First-principles data

Calculations on CsCdAs (P4/nmm) with r²SCAN yield a calculated band gap E<sub>g</sub> of 0.47 eV.